Computed values

According to HSE, a C(Si)-O(N) pair in beta-Si₃N₄ (space group P6₃/m, #176) (charge 0, spin 1/2, on the N site with 3 Si at a mean 1.73 Å, about Cs symmetry, nucleus: Si with 4 N at 1.72 to 1.76 Å, 2.72 Å from the atom with the most spin, mean of 2 alike) (remark: the isotropic part lacks core polarization) has a smallest-magnitude principal value of the ²⁹Si hyperfine tensor of -31.3 MHz, an intermediate-magnitude principal value of the ²⁹Si hyperfine tensor of -31.7 MHz and a ²⁹Si A-tensor eigenvalue of greatest magnitude of -37.4 MHz.
At the HSE level, a S(Si)-V(Si) pair in diamond cubic Si (charge -1, spin 1/2, about Cs symmetry, nucleus: Si with 4 Si at 2.36 to 2.37 Å, 4.06 Å from the atom with the most spin, mean of 2 alike) (remark: sensitive to the k-mesh; rough, as it's sensitive to the k-mesh; the isotropic part lacks core polarization) shows a smallest-magnitude principal value of the ²⁹Si hyperfine tensor of -14.4 MHz, an intermediate-magnitude principal value of the ²⁹Si hyperfine tensor of -14.8 MHz and a ²⁹Si A-tensor eigenvalue of greatest magnitude of -21.1 MHz.
According to HSE, O(N) in sinoite (Si₂N₂O) (charge -2, spin 1/2, about C1 symmetry, nucleus: Si with 2 O at 1.66 to 1.78 Å and 2 N at 1.80 to 1.82 Å, with the most spin) (remark: this charge is never the stable one; the isotropic part lacks core polarization) has a smallest-magnitude principal value of the ²⁹Si hyperfine tensor of -509 MHz, an intermediate-magnitude principal value of the ²⁹Si hyperfine tensor of -512 MHz and a ²⁹Si A-tensor eigenvalue of greatest magnitude of -596 MHz.
According to HSE, C on Si's site next to a vacancy of Si in α-quartz SiO2 (space group P3221) (charge -3, spin 1/2, about C1 symmetry, nucleus: Si with 4 O at 1.58 to 1.65 Å, 3.59 Å from the atom with the most spin) (remark: HSE06, which gave the structure, may spread the hole too far; the isotropic part lacks core polarization) has a smallest-magnitude principal value of the ²⁹Si hyperfine tensor of -15.9 MHz, an intermediate-magnitude principal value of the ²⁹Si hyperfine tensor of -16.5 MHz and a ²⁹Si A-tensor eigenvalue of greatest magnitude of -30.5 MHz.
At the HSE level, V(Si) in zircon-type HfSiO₄ (charge 0, spin 1, about C1 symmetry, nucleus: Si with 4 O at 1.62 to 1.64 Å, 3.08 Å from the atom with the most spin) (remark: a lower, rearranged state exists; the state is in doubt; the isotropic part lacks core polarization) shows a smallest-magnitude principal value of the ²⁹Si hyperfine tensor of -0.41 MHz, an intermediate-magnitude principal value of the ²⁹Si hyperfine tensor of 0.79 MHz and a ²⁹Si A-tensor eigenvalue of greatest magnitude of 0.84 MHz.
According to HSE, Cᵢ in 3C-SiC (space group F4̄3m, #216) (3C polytype, charge +1, spin 1/2, about D2 symmetry, nucleus: Si with 4 C at 1.83 to 1.87 Å, 1.83 Å from the atom with the most spin, mean of 4 alike) (remark: the isotropic part lacks core polarization) has a smallest-magnitude principal value of the ²⁹Si hyperfine tensor of -43.6 MHz, an intermediate-magnitude principal value of the ²⁹Si hyperfine tensor of -44.2 MHz and a ²⁹Si A-tensor eigenvalue of greatest magnitude of -58.6 MHz.